compound; space group; case; experiment; functional; remark; result
Ce2CoGe; P2_1/m; using the Ce2IrGe cell parameters; -; PBEsol; -; magnetization M 0.15 μB per atom
CrN6Ti5; C2/m; -; -; SevenNet-0 (machine-learned potential); not the ground state; formation energy per atom -1.55 eV per atom
chalcopyrite CdGeP2; I-42d; -; refractive index = 3.15 (chalcopyrite, at 10600 nm); PBEsol; -; "photon energy at which the absorption coefficient reaches 10 μm⁻¹ 1.742 eV; reflectance at 589 nm 43.93 %; real part of the complex refractive index at 589 nm 4.309; optical extinction coefficient at a wavelength of 589 nm 1.598; real part of the complex refractive index at 193 nm 1.373; optical extinction coefficient at a wavelength of 193 nm 2.522"
AsGaInSb; P3m1; -; -; SCAN; -; volume 28.4 Å³/atom
In2NSb; R3m; -; -; LDA; -; "DOS near EF (about ±0.2 eV) 0.328 states/eV per atom; average vF 4.701 10⁵ m/s"
AgCo7; Fmm2; biaxially strained by +2% in the (001) plane; -; PBEsol; -; magnetization M 1.41 μB per atom
BaSn6; Cmcm; -; -; PET-OMAD-S (machine-learned potential); -; formation energy per atom -0.24 eV per atom
BrCa4ClP2; I-4; -; -; MACE-MPA-0 (machine-learned potential); without LO-TO splitting; highest-frequency Γ mode without LO–TO splitting 283 cm^-1
Ba2Au3Sn4As; P-4m2; -; -; PBEsol; -; DOS near EF (about ±0.2 eV) 0.402 states/eV per atom
MgNTi3; Pm-3m; -; -; PBEsol; -; "polycrystalline Poisson's ratio ν (Hill average) 0.253; longitudinal sound velocity vl (polycrystalline) 7.986 km/s; transverse sound velocity vt of the polycrystalline aggregate 4.594 km/s; elastic Debye temperature θD 625.7 K"
CGe6Si; P3m1; -; -; PBEsol; -; formation energy per atom 0.33 eV per atom
CaNi8Sn4Sr; I422; biaxially strained by +1.6% in the (110) plane; -; PET-OMat-S (machine-learned potential); -; "strain energy Es 2.615 meV per atom; ⟨σ∥⟩ (tension positive) 1.575 GPa"